{"compound": "orthorhombic PbCsBr3", "method": "r2SCAN+rVV10", "crystallographic density Dx [g cm⁻³]": 4.96, "cohesive energy per atom [eV/atom]": 3.12, "experimental value": "density 4.86 g/cm³ (orthorhombic)"}
{"compound": "Ti2EuNaO6", "space_group": "Pmc21", "method": "DFT-r2SCAN", "crystallographic density Dx [g cm⁻³]": 5.42, "energy above the lowest-energy combination of other phases [meV/atom]": -18, "cohesive energy per atom [eV/atom]": 6.14}